Relaxed structures from a DFT study of these cases:
- H2O adsorbed on a full inhibitor layer of 1-octanethiol (bound by OctSH + OH* → C8H17S* + H2O; 4.2 per nm²) on amorphous HfO2 with 6.7 OH per nm²
- the reaction C8H17S* + H2O → OctSH + OH* at a full inhibitor layer of 1-octanethiol (bound by OctSH + OH* → C8H17S* + H2O; 4.2 per nm²) on amorphous HfO2 with 6.7 OH per nm²

They can include metastable forms and reference structures, such as a clean host or a free molecule. Learned potentials proposed many of the starting structures, and made any amorphous part.

A slab (C32H78Hf28O59S4), relaxed in r2SCAN+rVV10 with the first 49 atoms held:
201
Lattice="11.0452 0 0 -0.3012 10.8186 0 0 0 37.5" pbc="T T F"
H 3.936 6.808 6
O 4.147 7.473 6.655
H 0.503 1.544 7.021
H 2.618 3.776 7.005
O 1.034 0.885 7.479
O 1.971 3.436 7.627
H 6.892 8.544 7.691
O 1.544 9.102 7.87
O 9.528 8.735 8.066
Hf 3.057 7.979 8.209
H 4.377 10.627 8.22
O 2.018 6.307 8.3
O 4.565 9.685 8.312
O 6.901 8.257 8.61
Hf -0.088 9.996 8.559
O 10.165 4.413 8.75
Hf 2.333 1.742 8.914
O 4.261 1.958 8.916
Hf 1.026 4.792 8.981
H 6.879 6.044 8.958
O 9.872 0.572 9.287
O 6.962 5.309 9.578
O 7.571 2.533 9.751
Hf 8.725 8.243 9.782
O 1.72 0.124 9.932
Hf 5.617 9.168 10.042
O 1.548 3.061 10.13
Hf 8.717 4.309 10.109
O 3.958 7.954 10.117
Hf 5.618 2.347 10.356
O 9.403 6.454 10.39
O 10.53 9.066 10.431
O 5.564 0.263 10.567
Hf 8.797 1.012 10.78
O 7.66 9.826 10.836
O 0.983 5.385 10.872
O 5.046 4.194 10.951
O 6.887 7.56 10.973
O 9.74 2.813 11.216
Hf 6.206 5.764 11.69
O 1.466 8.172 11.661
Hf 0.733 10.249 11.7
Hf -0.152 6.857 11.828
Hf 0.517 3.438 11.92
O 7.726 4.499 11.956
O 4.279 2.079 12.061
O 6.846 1.814 12.203
Hf 3.387 7.977 12.179
O 5.192 9.052 12.168
O 9.942 0.155 12.274
O 0.965 1.46 12.334
O 4.192 6.129 12.328
O 10.306 5.027 12.597
O 2.809 10.165 12.576
Hf 5.145 0.306 12.653
Hf 7.386 8.699 12.749
Hf 4.043 4.027 12.768
O 9.418 8.095 12.762
O 2.115 3.758 13.137
O 6.839 6.846 13.424
O 6.647 10.462 13.51
Hf 7.439 3.143 13.608
O 5.737 4.252 13.716
O 0.441 9.891 13.722
O 0.4 6.858 13.904
Hf 10.786 1.058 13.99
O 8.862 1.734 14.238
O -0.049 3.147 14.263
O 3.037 8.073 14.262
O 4.396 0.226 14.591
Hf 10.244 5.152 14.578
Hf 10.109 8.578 14.727
Hf 2.23 10.096 14.733
O 8.315 4.665 14.782
O 3.165 5.179 14.843
O 7.952 8.784 14.798
H 4.697 7.238 15.019
Hf 7.947 0.125 15.133
O 1.623 1.205 15.062
O 6.591 1.91 15.129
Hf 1.867 3.326 15.163
O 3.96 2.924 15.446
Hf 7.36 6.547 15.386
Hf 1.878 6.828 15.415
O 9.653 10.525 15.397
O 5.25 6.703 15.609
O 9.432 6.816 15.575
O 0.785 5.062 15.816
O 0.921 8.564 15.852
Hf 5.028 1.342 16.173
Hf 4.43 4.857 16.364
O 6.515 4.972 16.559
H 7.044 4.183 16.693
O 6.373 10.802 16.742
O 3.134 6.446 17.147
H 6.346 9.883 17.142
S 3.287 10.148 17.125
H 3.625 7.231 17.437
H 7.701 2.416 17.629
S 6.978 7.892 17.634
H 9.356 8.397 17.63
S 2.461 3.464 17.663
H 1.096 10.16 18.072
S 5.361 2.838 18.262
H 0.359 4.394 18.36
C 8.572 8.355 18.395
C 2.074 10.447 18.464
C 7.178 2.694 18.552
H 2.375 0.702 18.669
C 1.354 4.363 18.806
H 8.469 9.366 18.805
H 7.525 3.685 18.859
H 1.725 5.387 18.886
H 8.987 6.368 19.086
H 9.539 1.282 19.184
H 7.109 0.687 19.317
H 0.075 7.536 19.35
H 2.395 8.567 19.44
C 8.978 7.386 19.495
H 4.562 9.886 19.451
C 7.459 1.672 19.645
C 2.445 9.633 19.692
C 8.932 1.604 20.041
H 1.072 2.603 19.997
H 3.499 3.466 20.114
C 10.339 7.7 20.105
C 1.362 3.648 20.151
H 9.284 2.61 20.306
H 8.205 7.392 20.273
C 3.822 9.952 20.257
H 10.393 8.765 20.369
H 6.864 1.933 20.526
H 1.678 9.801 20.458
H 4.151 0.174 20.61
C 2.718 3.705 20.842
H 0.591 4.09 20.791
H 0.241 0.403 20.946
H 6.332 9.164 20.945
H 8.588 10.461 20.932
H 4.134 7.97 21.015
H 10.442 5.8 21.099
H 1.716 6.739 21.112
C 9.165 0.664 21.22
H 2.915 4.73 21.179
C 10.624 6.854 21.34
C 4.239 9.004 21.37
C 10.593 0.684 21.75
H 2.589 1.73 21.659
H 4.966 2.504 21.782
C 5.673 9.232 21.821
C 0.99 7.01 21.89
H 8.48 0.937 22.033
H 10.859 1.712 22.027
C 2.85 2.737 22.008
H 9.901 7.108 22.125
H 1.179 8.067 22.116
H 3.561 9.1 22.228
H 5.777 10.257 22.201
H 6.111 7.229 22.471
H 8.223 8.576 22.488
C 4.255 2.711 22.593
H 10.297 9.551 22.668
H 2.123 2.979 22.794
H 1.595 10.423 22.762
H 1.068 5.116 22.911
H 3.385 6.087 22.916
C 6.147 8.247 22.88
H 4.514 3.706 22.976
C 10.506 10.59 22.952
C 1.248 6.175 23.137
H 4.181 0.683 23.302
H 6.559 1.466 23.445
C 7.558 8.554 23.358
C 0.863 10.677 23.538
H 10.074 0.021 23.73
C 4.437 1.676 23.694
C 2.657 6.338 23.695
H 5.456 8.256 23.734
H 1.375 0.895 23.817
H 7.58 9.568 23.773
H 0.516 6.442 23.911
H 2.83 7.392 23.934
H 8.097 6.548 23.982
C 5.849 1.641 24.263
C 8.088 7.565 24.385
H 3.724 1.871 24.506
H 0.86 8.728 24.491
H 6.098 2.627 24.673
H 2.755 4.423 24.709
H 9.107 7.812 24.693
C 1.061 9.772 24.745
C 2.908 5.483 24.929
H 5.492 10.401 24.934
H 2.082 9.832 25.13
C 6.025 0.573 25.333
H 3.928 5.601 25.3
H 7.462 7.559 25.282
H 0.382 10.048 25.556
H 7.047 0.547 25.717
H 2.224 5.752 25.738
H 5.356 0.753 26.178
